Relaxed structures from a DFT study of SiH3CH3 adsorbed on Si-terminated CoSi2(111) precovered with 3.4 acac per nm²

They can include metastable forms and reference structures, such as a clean host or a free molecule. Learned potentials proposed many of the starting structures, and made any amorphous part.

A slab (C26Co48H41O10Si97), relaxed in rev-vdW-DF2 with the first 72 atoms held:
222
Lattice="13.1029 0 0 -6.5515 11.3475 0 0 0 32.5" pbc="T T F"
Si 4.368 0 6
Si 10.919 0 6
Si 1.092 1.891 6
Si 7.643 1.891 6
Si -2.184 3.783 6
Si 4.368 3.783 6
Si 1.092 5.674 6
Si 7.643 5.674 6
Si -2.184 7.565 6
Si 4.368 7.565 6
Si -5.46 9.456 6
Si 1.092 9.456 6
Co 2.184 0 6.772
Co 8.735 0 6.772
Co -1.092 1.891 6.772
Co 5.46 1.891 6.772
Co 2.184 3.783 6.772
Co 8.735 3.783 6.772
Co -1.092 5.674 6.772
Co 5.459 5.674 6.772
Co -4.368 7.565 6.772
Co 2.184 7.565 6.772
Co -1.092 9.456 6.772
Co 5.459 9.456 6.772
Si 0 0 7.544
Si 6.551 0 7.544
Si 3.276 1.891 7.544
Si 9.827 1.891 7.544
Si 0 3.783 7.544
Si 6.551 3.783 7.544
Si -3.276 5.674 7.544
Si 3.276 5.674 7.544
Si 0 7.565 7.544
Si 6.551 7.565 7.544
Si -3.276 9.456 7.544
Si 3.276 9.456 7.544
Si 2.184 0 9.088
Si 8.735 0 9.088
Si -1.092 1.891 9.088
Si 5.46 1.891 9.088
Si 2.184 3.783 9.088
Si 8.735 3.783 9.088
Si -1.092 5.674 9.088
Si 5.459 5.674 9.088
Si -4.368 7.565 9.088
Si 2.184 7.565 9.088
Si -1.092 9.456 9.088
Si 5.459 9.456 9.088
Co 0 0 9.861
Co 6.551 0 9.861
Co 3.276 1.891 9.861
Co 9.827 1.891 9.861
Co 0 3.783 9.861
Co 6.551 3.783 9.861
Co -3.276 5.674 9.861
Co 3.276 5.674 9.861
Co 0 7.565 9.861
Co 6.551 7.565 9.861
Co -3.276 9.456 9.861
Co 3.276 9.456 9.861
Si 4.368 0 10.633
Si 10.919 0 10.633
Si 1.092 1.891 10.633
Si 7.643 1.891 10.633
Si -2.184 3.783 10.633
Si 4.368 3.783 10.633
Si 1.092 5.674 10.633
Si 7.643 5.674 10.633
Si -2.184 7.565 10.633
Si 4.368 7.565 10.633
Si -5.46 9.456 10.633
Si 1.092 9.456 10.633
Si 6.574 0.031 12.131
Si 3.289 1.926 12.136
Si 9.83 1.887 12.137
Si 6.55 3.787 12.147
Si 3.273 5.67 12.143
Si -0.007 7.556 12.135
Si -3.28 9.451 12.131
Si 3.299 9.478 12.136
Si 6.545 11.34 12.134
Si 0.01 3.815 12.153
Si -3.268 5.699 12.15
Si 6.569 7.58 12.154
Co 4.393 0.045 12.971
Co 10.938 0.02 13.043
Co 1.1 1.921 12.957
Co 7.672 1.922 13.02
Co -2.173 3.805 12.958
Co 4.372 3.81 13.042
Co 7.651 5.693 12.995
Co 4.388 7.582 12.991
Co -5.446 9.473 13.046
Co 1.116 9.488 12.977
Co 1.092 5.692 13.06
Co -2.183 7.58 13.052
Si 2.195 0.026 13.472
Si -1.091 1.91 13.522
Si 2.198 7.583 13.491
Si -1.083 9.485 13.456
Si 8.741 0.006 13.561
Si 5.475 1.904 13.559
Si 2.185 3.769 13.597
Si 8.747 3.798 13.55
Si -1.112 5.665 13.614
Si 5.468 5.676 13.563
Si 8.729 7.558 13.61
Si 5.457 9.456 13.578
Si 0.715 1.271 15.198
Si 10.579 3.191 15.216
Si 3.987 6.909 15.232
Si 0.687 8.808 15.183
Si -2.578 10.724 15.195
Si 7.291 1.246 15.291
Si 4.013 3.113 15.3
Si 0.725 4.98 15.285
Si 7.296 5.035 15.259
Si -2.572 6.911 15.324
Si 7.235 8.8 15.29
Si 3.975 10.695 15.302
Co -1.512 8.807 15.517
Co 1.775 6.888 15.577
Co -4.784 10.687 15.553
Co 5.102 1.203 15.681
Co 11.614 1.245 15.665
Co 8.402 3.128 15.71
Co 5.085 5.001 15.724
Co 5.039 8.788 15.732
Co 1.776 10.658 15.687
Co 1.831 3.087 15.788
Co -1.441 5.04 15.831
Co 8.344 6.931 15.812
Si -0.357 6.969 16.507
Si -3.626 8.873 16.539
Si 6.226 10.746 16.533
Si 2.902 1.14 16.572
Si 9.441 1.167 16.613
Si -0.365 3.114 16.557
Si 6.231 3.078 16.588
Si 2.848 5.063 16.562
Si 9.464 5.071 16.644
Si 6.157 6.899 16.552
Si 2.783 8.725 16.568
Si -0.425 10.605 16.586
H 10.29 3.129 17.844
H 4.855 9.161 17.89
H 4.046 3.311 17.988
O -0.275 7.71 18.05
O -3.37 9.384 18.165
O 3.066 0.88 18.271
O -0.435 10.506 18.302
O 6.33 10.994 18.304
O 9.431 0.93 18.424
O 6.485 3.006 18.399
O 2.634 5.311 18.35
O 9.613 5.378 18.444
O 2.577 8.614 18.356
C 9.967 3.137 18.884
C 4.382 3.878 18.856
C 4.615 9.556 18.89
C 5.694 3.635 19.24
C 3.552 4.933 19.214
C 5.47 10.589 19.224
C 9.541 1.891 19.32
C 9.72 4.429 19.349
C -0.415 7.658 19.34
C 3.353 9.13 19.288
C 2.483 0.643 19.425
H 8.261 7.571 19.398
C -3.896 9.475 19.365
H 1.156 2.3 19.491
H -0.992 5.607 19.492
C -0.608 10.161 19.548
H 0.715 5.909 19.735
C -0.286 6.311 19.968
C -4.182 8.183 20.042
C -4.174 10.705 19.967
C 1.938 1.84 20.129
H -3.242 7.613 20.135
C -0.603 8.848 20.05
H 6.462 0.78 20.172
H 11.977 1.112 20.238
H 2.722 2.607 20.248
H 4.278 6.665 20.229
H 4.749 0.389 20.359
C 3.649 5.778 20.439
C 12.052 0.038 20.482
C 6.337 4.13 20.493
H 6.457 5.227 20.452
C -0.781 11.328 20.471
H 7.331 3.689 20.581
C 2.735 9.19 20.645
H 1.904 9.912 20.648
C 9.108 1.534 20.707
H 2.648 6.146 20.699
H 9.05 0.447 20.804
C 9.592 4.879 20.769
H 8.105 1.933 20.92
H 8.704 5.509 20.907
H 2.275 8.221 20.884
H -2.641 5.503 21.026
H -4.637 8.318 21.033
H -4.574 10.649 20.981
H 6.468 11.234 20.983
H 1.516 1.588 21.109
H -0.439 6.334 21.055
H -0.718 8.757 21.132
H 4.701 11.105 21.174
H 4.072 5.243 21.296
H -0.614 3.3 21.429
H 5.746 3.887 21.388
H 3.465 9.446 21.423
H 9.796 1.925 21.468
H 9.562 4.037 21.469
H -0.628 11.058 21.525
H 0.707 3.942 22.43
C -0.336 3.592 22.453
H -0.971 4.439 22.749
H 0.387 1.047 23.349
H 11.163 1.645 23.626
Si -0.542 2.174 23.665
H -0.258 2.63 25.058

A slab (C26Co48H41O10Si97), relaxed in rev-vdW-DF2 with the first 72 atoms held:
222
Lattice="13.1029 0 0 -6.5515 11.3475 0 0 0 32.5" pbc="T T F"
Si 4.368 0 6
Si 10.919 0 6
Si 1.092 1.891 6
Si 7.643 1.891 6
Si -2.184 3.783 6
Si 4.368 3.783 6
Si 1.092 5.674 6
Si 7.643 5.674 6
Si -2.184 7.565 6
Si 4.368 7.565 6
Si -5.46 9.456 6
Si 1.092 9.456 6
Co 2.184 0 6.772
Co 8.735 0 6.772
Co -1.092 1.891 6.772
Co 5.46 1.891 6.772
Co 2.184 3.783 6.772
Co 8.735 3.783 6.772
Co -1.092 5.674 6.772
Co 5.459 5.674 6.772
Co -4.368 7.565 6.772
Co 2.184 7.565 6.772
Co -1.092 9.456 6.772
Co 5.459 9.456 6.772
Si 0 0 7.544
Si 6.551 0 7.544
Si 3.276 1.891 7.544
Si 9.827 1.891 7.544
Si 0 3.783 7.544
Si 6.551 3.783 7.544
Si -3.276 5.674 7.544
Si 3.276 5.674 7.544
Si 0 7.565 7.544
Si 6.551 7.565 7.544
Si -3.276 9.456 7.544
Si 3.276 9.456 7.544
Si 2.184 0 9.088
Si 8.735 0 9.088
Si -1.092 1.891 9.088
Si 5.46 1.891 9.088
Si 2.184 3.783 9.088
Si 8.735 3.783 9.088
Si -1.092 5.674 9.088
Si 5.459 5.674 9.088
Si -4.368 7.565 9.088
Si 2.184 7.565 9.088
Si -1.092 9.456 9.088
Si 5.459 9.456 9.088
Co 0 0 9.861
Co 6.551 0 9.861
Co 3.276 1.891 9.861
Co 9.827 1.891 9.861
Co 0 3.783 9.861
Co 6.551 3.783 9.861
Co -3.276 5.674 9.861
Co 3.276 5.674 9.861
Co 0 7.565 9.861
Co 6.551 7.565 9.861
Co -3.276 9.456 9.861
Co 3.276 9.456 9.861
Si 4.368 0 10.633
Si 10.919 0 10.633
Si 1.092 1.891 10.633
Si 7.643 1.891 10.633
Si -2.184 3.783 10.633
Si 4.368 3.783 10.633
Si 1.092 5.674 10.633
Si 7.643 5.674 10.633
Si -2.184 7.565 10.633
Si 4.368 7.565 10.633
Si -5.46 9.456 10.633
Si 1.092 9.456 10.633
Si 6.526 0.015 12.124
Si 3.272 1.903 12.125
Si 6.532 3.789 12.14
Si 3.273 5.678 12.135
Si 6.519 7.548 12.146
Si -0.034 7.553 12.131
Si -3.3 9.439 12.134
Si 3.269 9.466 12.135
Si 9.821 1.896 12.15
Si -0.039 3.783 12.152
Si 9.806 5.652 12.15
Si 6.507 11.339 12.155
Co 1.061 1.894 12.931
Co 4.316 0.008 12.98
Co 7.608 1.904 13.023
Co 4.337 3.792 13.025
Co 1.061 5.672 12.987
Co 7.611 5.661 13.046
Co -2.228 7.54 13.024
Co 4.338 7.571 13.046
Co 7.599 9.436 12.982
Co 1.047 9.464 12.976
Co 10.895 0.004 13.069
Co 10.902 3.775 13.076
Si 8.709 0.009 13.511
Si 5.443 1.897 13.531
Si 2.171 3.775 13.517
Si 2.159 7.572 13.493
Si -1.128 9.457 13.468
Si -4.402 11.344 13.483
Si -1.069 1.888 13.624
Si 8.732 3.782 13.575
Si -1.09 5.677 13.591
Si 5.451 5.677 13.579
Si 8.716 7.557 13.555
Si 5.456 9.454 13.599
Si 5.131 0.009 15.205
Si 1.814 1.876 15.184
Si 1.872 5.656 15.21
Si -4.715 9.44 15.228
Si 1.866 9.455 15.187
Si 8.428 1.897 15.274
Si -1.392 3.795 15.297
Si 5.154 3.772 15.268
Si 8.428 5.673 15.306
Si 5.168 7.542 15.288
Si -1.402 7.578 15.272
Si 5.15 11.335 15.311
Co -0.297 9.474 15.517
Co 9.518 0 15.614
Co 2.987 7.556 15.591
Co -3.605 11.338 15.58
Co 6.265 1.88 15.65
Co 2.974 3.742 15.655
Co 9.552 3.787 15.711
Co 6.26 5.65 15.726
Co -3.563 7.586 15.689
Co -0.321 1.89 15.835
Co -0.275 5.702 15.762
Co 6.242 9.431 15.778
Si 4.069 1.83 16.525
Si 0.793 3.792 16.526
Si 0.828 7.624 16.493
Si -2.44 9.518 16.52
Si 3.96 9.467 16.544
Si -5.744 11.333 16.543
Si 0.787 11.294 16.547
Si 10.579 1.815 16.614
Si 7.405 3.724 16.629
Si -2.474 5.744 16.63
Si 3.974 5.675 16.559
Si 7.41 7.524 16.653
H 5.276 4.038 17.811
H 5.225 7.795 17.827
H -1.717 3.743 17.868
O 0.948 8.298 18.076
O 4.126 1.403 18.219
O -2.158 9.795 18.207
O 3.652 9.604 18.308
O 0.792 11.087 18.253
O 10.595 1.53 18.404
O 7.571 3.561 18.434
O 3.616 5.711 18.35
O -2.42 5.98 18.432
O 7.559 7.381 18.481
H 1.736 2.617 18.724
C 5.436 4.368 18.836
C 5.413 8.196 18.82
C -2.05 3.743 18.904
C 3.207 1.119 19.128
C 4.477 9.142 19.221
C 10.702 2.461 19.325
C 6.693 4.02 19.307
C -2.361 5.024 19.341
C 4.441 5.238 19.268
C 6.664 7.868 19.318
C -2.79 10.003 19.346
C 0.786 8.282 19.36
C 0.607 10.791 19.503
C 2.337 2.238 19.578
H -0.09 6.359 19.585
H 1.657 6.386 19.747
H -3.264 7.976 19.718
C -3.418 11.198 19.714
H 2.955 3.089 19.909
C 0.743 6.941 20.014
C 0.661 9.497 20.049
H 5.866 1.026 20.1
H 7.582 1.427 20.158
C -2.782 8.817 20.242
C 6.859 0.627 20.374
H 1.653 1.928 20.378
H -1.735 8.515 20.411
C 4.376 9.805 20.555
H 5.107 10.631 20.611
H -4.026 11.14 20.621
H 9.654 1.24 20.737
C 10.466 1.978 20.717
C 7.183 4.151 20.714
C -2.656 5.475 20.734
C 4.165 5.689 20.664
H 3.975 6.774 20.682
C 7.113 8.095 20.726
H 3.371 10.232 20.662
H 8.175 3.695 20.802
H 9.448 5.932 20.782
H 7.993 7.482 20.946
H 7.401 9.152 20.869
H 3.249 5.196 21.036
H 7.265 5.212 21.001
H -1.936 6.255 21.025
H 11.378 1.464 21.071
H 0.64 7.003 21.105
H 0.526 9.433 21.13
H -3.264 9.007 21.209
H -0.064 3.836 21.285
H 6.869 0.38 21.444
H 10.25 2.786 21.424
H 6.497 3.665 21.425
H 4.982 5.441 21.35
H 6.317 7.865 21.446
H 4.577 9.119 21.388
H -2.59 4.662 21.464
H 1.524 4.044 22.049
C 0.451 3.92 22.254
H 0.501 1.154 22.595
H 0.095 4.831 22.758
Si 0.167 2.412 23.333
H -1.261 2.322 23.767
H 1.018 2.471 24.558

A slab (C26Co48H41O10Si97), relaxed in rev-vdW-DF2 with the first 72 atoms held:
222
Lattice="13.1029 0 0 -6.5515 11.3475 0 0 0 32.5" pbc="T T F"
Si 4.368 0 6
Si 10.919 0 6
Si 1.092 1.891 6
Si 7.643 1.891 6
Si -2.184 3.783 6
Si 4.368 3.783 6
Si 1.092 5.674 6
Si 7.643 5.674 6
Si -2.184 7.565 6
Si 4.368 7.565 6
Si -5.46 9.456 6
Si 1.092 9.456 6
Co 2.184 0 6.772
Co 8.735 0 6.772
Co -1.092 1.891 6.772
Co 5.46 1.891 6.772
Co 2.184 3.783 6.772
Co 8.735 3.783 6.772
Co -1.092 5.674 6.772
Co 5.459 5.674 6.772
Co -4.368 7.565 6.772
Co 2.184 7.565 6.772
Co -1.092 9.456 6.772
Co 5.459 9.456 6.772
Si 0 0 7.544
Si 6.551 0 7.544
Si 3.276 1.891 7.544
Si 9.827 1.891 7.544
Si 0 3.783 7.544
Si 6.551 3.783 7.544
Si -3.276 5.674 7.544
Si 3.276 5.674 7.544
Si 0 7.565 7.544
Si 6.551 7.565 7.544
Si -3.276 9.456 7.544
Si 3.276 9.456 7.544
Si 2.184 0 9.088
Si 8.735 0 9.088
Si -1.092 1.891 9.088
Si 5.46 1.891 9.088
Si 2.184 3.783 9.088
Si 8.735 3.783 9.088
Si -1.092 5.674 9.088
Si 5.459 5.674 9.088
Si -4.368 7.565 9.088
Si 2.184 7.565 9.088
Si -1.092 9.456 9.088
Si 5.459 9.456 9.088
Co 0 0 9.861
Co 6.551 0 9.861
Co 3.276 1.891 9.861
Co 9.827 1.891 9.861
Co 0 3.783 9.861
Co 6.551 3.783 9.861
Co -3.276 5.674 9.861
Co 3.276 5.674 9.861
Co 0 7.565 9.861
Co 6.551 7.565 9.861
Co -3.276 9.456 9.861
Co 3.276 9.456 9.861
Si 4.368 0 10.633
Si 10.919 0 10.633
Si 1.092 1.891 10.633
Si 7.643 1.891 10.633
Si -2.184 3.783 10.633
Si 4.368 3.783 10.633
Si 1.092 5.674 10.633
Si 7.643 5.674 10.633
Si -2.184 7.565 10.633
Si 4.368 7.565 10.633
Si -5.46 9.456 10.633
Si 1.092 9.456 10.633
Si 6.574 0.031 12.131
Si 3.289 1.925 12.136
Si 9.83 1.888 12.138
Si 6.55 3.786 12.147
Si -3.269 5.698 12.149
Si 3.273 5.669 12.142
Si -0.007 7.555 12.134
Si -3.281 9.451 12.131
Si 3.298 9.477 12.136
Si 6.544 11.34 12.134
Si 0.01 3.814 12.152
Si 6.568 7.58 12.153
Co 4.392 0.044 12.972
Co 10.937 0.019 13.043
Co 1.099 1.92 12.959
Co 7.671 1.921 13.021
Co -2.174 3.805 12.961
Co 4.372 3.809 13.042
Co 7.651 5.692 12.996
Co 4.388 7.581 12.992
Co -5.446 9.473 13.045
Co 1.115 9.487 12.977
Co 1.093 5.691 13.058
Co -2.183 7.58 13.051
Si 2.194 0.025 13.472
Si -1.092 1.908 13.523
Si 2.198 7.582 13.49
Si -1.083 9.484 13.457
Si 8.74 0.005 13.56
Si 5.474 1.902 13.56
Si 2.185 3.768 13.596
Si 8.746 3.796 13.551
Si -1.111 5.665 13.611
Si 5.468 5.675 13.563
Si 8.729 7.558 13.607
Si 5.456 9.455 13.577
Si 0.713 1.267 15.197
Si 10.575 3.185 15.217
Si 3.984 6.905 15.231
Si 0.685 8.805 15.182
Si -2.58 10.72 15.195
Si 7.289 1.242 15.292
Si 4.011 3.109 15.299
Si 0.723 4.976 15.283
Si 7.294 5.031 15.259
Si -2.575 6.907 15.321
Si 7.233 8.797 15.288
Si 3.973 10.691 15.302
Co -1.514 8.803 15.517
Co 1.773 6.884 15.575
Co -4.786 10.683 15.552
Co 5.1 1.199 15.681
Co 11.612 1.241 15.665
Co 8.399 3.124 15.709
Co 5.083 4.998 15.724
Co 5.037 8.784 15.729
Co 1.774 10.654 15.686
Co 1.829 3.084 15.785
Co -1.444 5.035 15.824
Co 8.342 6.928 15.808
Si -0.36 6.963 16.504
Si -3.629 8.869 16.537
Si 6.224 10.742 16.533
Si 2.899 1.136 16.573
Si 9.439 1.163 16.613
Si -0.367 3.11 16.555
Si 6.229 3.074 16.59
Si 2.845 5.06 16.561
Si 9.461 5.067 16.641
Si 6.155 6.896 16.551
Si 2.781 8.721 16.566
Si -0.426 10.6 16.587
H 10.289 3.125 17.844
H 4.852 9.155 17.888
H 4.042 3.309 17.98
O -0.273 7.698 18.049
O -3.373 9.378 18.164
O 3.062 0.875 18.271
O 2.63 5.307 18.349
O -0.434 10.495 18.302
O 6.326 10.988 18.304
O 9.432 0.925 18.423
O 6.478 2.998 18.402
O 9.605 5.373 18.44
O 2.574 8.608 18.354
C 9.962 3.133 18.883
C 4.374 3.87 18.854
C 4.612 9.549 18.889
C 5.683 3.621 19.244
C 3.543 4.923 19.214
C 5.467 10.582 19.225
C 9.54 1.885 19.319
C 9.71 4.424 19.346
C -0.422 7.645 19.339
C 3.35 9.122 19.287
C 2.479 0.637 19.425
H 8.254 7.567 19.394
C -3.9 9.469 19.364
H 1.149 2.292 19.491
H -1.01 5.597 19.487
C -0.612 10.148 19.548
H 0.698 5.889 19.735
C -0.302 6.296 19.965
C -4.189 8.177 20.039
C -0.61 8.834 20.049
C -4.178 10.699 19.966
C 1.932 1.833 20.129
H -3.25 7.605 20.132
H 6.463 0.764 20.179
H 11.973 1.101 20.243
H 2.715 2.601 20.248
H 4.268 6.649 20.241
H 4.747 0.38 20.354
C 3.637 5.763 20.444
C 12.05 0.028 20.484
C 6.315 4.097 20.509
H 6.431 5.195 20.488
C -0.785 11.314 20.472
H 7.31 3.659 20.599
C 2.732 9.18 20.643
H 1.903 9.906 20.648
C 9.109 1.526 20.706
H 2.635 6.131 20.701
H 9.063 0.438 20.804
C 9.569 4.875 20.764
H 8.101 1.913 20.917
H 8.676 5.501 20.895
H 2.268 8.212 20.879
H -2.669 5.504 21.028
H -4.644 8.312 21.03
H -4.579 10.643 20.98
H 6.467 11.224 20.983
H 1.51 1.58 21.109
H -0.458 6.32 21.052
H -0.729 8.743 21.131
H 4.701 11.091 21.177
H 4.054 5.223 21.3
H -0.642 3.282 21.428
H 5.718 3.838 21.396
H 3.461 9.431 21.423
H 9.792 1.926 21.468
H 9.537 4.033 21.465
H -0.64 11.042 21.527
H 0.677 3.937 22.423
C -0.363 3.578 22.451
H -1.005 4.42 22.747
H 0.385 1.042 23.35
H 11.158 1.621 23.633
Si -0.552 2.162 23.666
H -0.267 2.624 25.058

A slab (C25Co48H35O10Si96), relaxed in rev-vdW-DF2 with the first 72 atoms held:
214
Lattice="13.1029 0 0 -6.5515 11.3475 0 0 0 32.5" pbc="T T F"
Si 4.368 0 6
Si 10.919 0 6
Si 1.092 1.891 6
Si 7.643 1.891 6
Si -2.184 3.783 6
Si 4.368 3.783 6
Si 1.092 5.674 6
Si 7.643 5.674 6
Si -2.184 7.565 6
Si 4.368 7.565 6
Si -5.46 9.456 6
Si 1.092 9.456 6
Co 2.184 0 6.772
Co 8.735 0 6.772
Co -1.092 1.891 6.772
Co 5.46 1.891 6.772
Co 2.184 3.783 6.772
Co 8.735 3.783 6.772
Co -1.092 5.674 6.772
Co 5.459 5.674 6.772
Co -4.368 7.565 6.772
Co 2.184 7.565 6.772
Co -1.092 9.456 6.772
Co 5.459 9.456 6.772
Si 0 0 7.544
Si 6.551 0 7.544
Si 3.276 1.891 7.544
Si 9.827 1.891 7.544
Si 0 3.783 7.544
Si 6.551 3.783 7.544
Si -3.276 5.674 7.544
Si 3.276 5.674 7.544
Si 0 7.565 7.544
Si 6.551 7.565 7.544
Si -3.276 9.456 7.544
Si 3.276 9.456 7.544
Si 2.184 0 9.088
Si 8.735 0 9.088
Si -1.092 1.891 9.088
Si 5.46 1.891 9.088
Si 2.184 3.783 9.088
Si 8.735 3.783 9.088
Si -1.092 5.674 9.088
Si 5.459 5.674 9.088
Si -4.368 7.565 9.088
Si 2.184 7.565 9.088
Si -1.092 9.456 9.088
Si 5.459 9.456 9.088
Co 0 0 9.861
Co 6.551 0 9.861
Co 3.276 1.891 9.861
Co 9.827 1.891 9.861
Co 0 3.783 9.861
Co 6.551 3.783 9.861
Co -3.276 5.674 9.861
Co 3.276 5.674 9.861
Co 0 7.565 9.861
Co 6.551 7.565 9.861
Co -3.276 9.456 9.861
Co 3.276 9.456 9.861
Si 4.368 0 10.633
Si 10.919 0 10.633
Si 1.092 1.891 10.633
Si 7.643 1.891 10.633
Si -2.184 3.783 10.633
Si 4.368 3.783 10.633
Si 1.092 5.674 10.633
Si 7.643 5.674 10.633
Si -2.184 7.565 10.633
Si 4.368 7.565 10.633
Si -5.46 9.456 10.633
Si 1.092 9.456 10.633
Si 6.525 0.015 12.125
Si 3.272 1.904 12.124
Si 6.531 3.789 12.14
Si 3.272 5.678 12.135
Si 6.517 7.548 12.146
Si -0.035 7.554 12.131
Si -3.302 9.439 12.134
Si 3.268 9.467 12.136
Si 9.821 1.895 12.151
Si -0.041 3.783 12.152
Si 9.806 5.651 12.151
Si 6.505 11.339 12.156
Co 1.061 1.894 12.924
Co 4.314 0.009 12.98
Co 7.606 1.904 13.023
Co 4.335 3.793 13.025
Co 1.058 5.672 12.986
Co 7.609 5.661 13.045
Co -2.229 7.54 13.024
Co 4.336 7.571 13.046
Co 7.597 9.437 12.982
Co 1.045 9.464 12.976
Co 10.894 0.005 13.072
Co 10.902 3.773 13.077
Si 8.707 0.009 13.513
Si 5.442 1.897 13.533
Si 2.168 3.774 13.515
Si 2.157 7.572 13.492
Si -1.13 9.458 13.468
Si -4.404 11.346 13.482
Si -1.065 1.888 13.631
Si 8.731 3.782 13.576
Si -1.092 5.676 13.592
Si 5.45 5.676 13.579
Si 8.714 7.558 13.555
Si 5.455 9.454 13.601
Si 5.124 0.01 15.207
Si 1.8 1.877 15.181
Si 1.865 5.656 15.209
Si -4.719 9.442 15.228
Si 1.861 9.455 15.188
Si 8.421 1.896 15.276
Si -1.398 3.794 15.299
Si 5.146 3.771 15.27
Si 8.424 5.673 15.306
Si 5.163 7.542 15.289
Si -1.407 7.579 15.272
Si 5.145 11.335 15.315
Co -0.303 9.476 15.517
Co 9.512 0 15.618
Co 2.982 7.556 15.591
Co -3.612 11.341 15.581
Co 6.258 1.879 15.656
Co 2.966 3.742 15.655
Co 9.546 3.787 15.713
Co 6.254 5.648 15.725
Co -3.568 7.588 15.69
Co -0.281 5.703 15.763
Co 6.238 9.431 15.78
Co -0.331 1.89 15.851
Si 4.058 1.831 16.529
Si 0.787 3.793 16.529
Si 0.823 7.625 16.492
Si -2.447 9.521 16.519
Si 3.955 9.466 16.546
Si -5.75 11.334 16.546
Si 0.781 11.294 16.55
Si 10.569 1.812 16.623
Si 7.399 3.724 16.629
Si -2.48 5.747 16.631
Si 3.968 5.674 16.56
Si 7.405 7.523 16.651
H -1.754 3.745 17.848
H 5.272 4.04 17.811
H 5.223 7.793 17.826
O 0.938 8.306 18.073
O 4.104 1.427 18.229
O -2.167 9.823 18.204
O 3.651 9.6 18.309
O 0.791 11.092 18.257
O 10.586 1.535 18.42
O 7.567 3.562 18.432
O 3.61 5.71 18.351
O -2.415 5.988 18.436
O 7.552 7.366 18.477
H 1.703 2.624 18.751
C 5.432 4.369 18.836
C 5.411 8.19 18.821
C -2.047 3.749 18.895
C 3.187 1.136 19.14
C 4.478 9.137 19.222
C 10.713 2.471 19.332
C 6.69 4.022 19.305
C -2.332 5.031 19.342
C 4.434 5.234 19.269
C 6.659 7.848 19.318
C -2.807 10.018 19.341
C 0.783 8.284 19.357
C 0.61 10.792 19.507
C 2.319 2.255 19.598
H -0.067 6.346 19.562
H 1.676 6.4 19.741
H -3.276 7.984 19.696
C -3.436 11.211 19.715
H 2.94 3.111 19.912
C 0.752 6.939 20.004
H 5.912 1.069 20.082
C 0.658 9.497 20.05
H 7.64 1.403 20.199
C -2.801 8.825 20.227
C 6.88 0.63 20.382
H 1.648 1.953 20.414
H -1.752 8.528 20.4
C 4.383 9.811 20.55
H 5.058 10.684 20.566
H -4.046 11.145 20.621
C 10.5 2.01 20.737
C 7.183 4.158 20.711
C -2.575 5.475 20.747
C 4.15 5.676 20.667
H 3.962 6.761 20.692
C 7.109 8.051 20.73
H 3.355 10.175 20.687
H 9.794 1.172 20.759
H 8.179 3.709 20.794
H 9.496 5.842 20.863
H 8 7.447 20.932
H 7.379 9.108 20.898
H 3.235 5.179 21.034
H 7.258 5.22 20.997
H -1.911 6.319 20.983
H 0.637 6.992 21.095
H 0.525 9.43 21.131
H 11.461 1.655 21.151
H -3.289 9.007 21.193
H 6.848 0.371 21.448
H 10.14 2.81 21.394
H 6.505 3.667 21.425
H 4.966 5.423 21.354
H 6.318 7.789 21.447
H 4.655 9.151 21.383
H -2.387 4.678 21.473
